Computed values

| crystal | space group | case | method | remark | result | measured |
|---|---|---|---|---|---|---|
| rock-salt ZrN | No. 225 | neutral native N interstitial, 32-atom supercell, Zr-rich conditions | PET-OMat-S (machine-learned potential) | - | defect formation energy 6.5 eV | - |
| rutile TiO2 | P42/mnm | (001) surface, 5.9 Å film | GGA-PBEsol | - | surface energy 1.1 J/m² | TiO2 (rutile, P42/mnm): mean surface energy = 2.2 J/m² (anhydrous surface) |
| SnGeS2Se2 | No. 5 | - | GLLB-SC | - | mean electron mass 0.32 electron masses | - |
| BiSbTe3 | - | 2D form | GGA-PBEsol | - | electron affinity 4.4 eV | - |
| Na2Te | No. 62 | - | GGA-PBE | - | lattice constant a 7.951 Å; lattice constant b 4.802 Å; lattice constant c 9.389 Å; density 3.216 g/cm³; mean distance to the nearest neighbour 3.122 Å; shortest distance between two atoms 3.070 Å | Na2Te (Fm-3m): density = 2.9 g/cm³ |
| ordered CdS0.5Se0.5 | No. 166 | neutral native Cd interstitial, supercell of 28 atoms | GGA-PBE | - | largest shift of a host atom 0.497 Å | - |
| Ta4LiNaK2O12 | No. 38 | - | GGA-PBE | doubtful | hole mass (harmonic mean over directions) 1.589 m_e | - |
| Bi2CuAgLi4 | No. 160 | Sn dopant on a Bi site (next to 3 Ag, 1 Cu and 10 Li), 25% Sn substitution | SCAN | - | density of states within about 0.4 eV of the Fermi level 0.120 states/eV per atom | - |
| Al2CuS4 | No. 160 | 2D form, 1-layer slab | PBE+D3(BJ) | doubtful | work function 6.6 eV | - |
| HfTaSe4 | P2/m | sheet, 2 layers | r2SCAN+D3(BJ)-ATM | doubtful | density of states within about 0.2 eV of the Fermi level 0.379 states/eV per atom | - |
| Te8Se | No. 5 | (100) slab, 14.8-Å-thick slab | GGA-PBEsol | - | ionization potential 4.8 eV | - |
| ordered ZnSe0.5Te0.5 | No. 156 | - | PBE+D3 | - | calculated smallest direct gap 0.455 eV | ZnSe0.5Te0.5 (alloy, F-43m): band gap = 2.12 eV |
| Cd2HgSeTe2 | P3m1 | (11-20) surface, 4.5 Å film | GGA-PBE | - | ionization potential 5.3 eV | - |
| SnSi5 | P3m1 | (11-20) surface, 6.0 Å film, hydrogen-capped | HSE06@PBE | - | calculated smallest direct gap 2.105 eV | - |
| Ni3Zn2O8 | P63mc | neutral Zn vacancy (6-fold site), 26-atom cell | WC | - | net spin moment of the cell 1.999 μB; largest spin moment on one atom 0.400 μB | - |
| AlGaCu2O4 | No. 164 | Cd dopant on a Cu site, -3% biaxial strain in the (0001) plane, 1/8 doping | GGA-PBEsol | - | lattice constant a 2.824 Å; lattice constant c 11.73 Å; mean distance from the doped site to its 2 nearest neighbours 2.101 Å; change in volume per atom 1.995 % | - |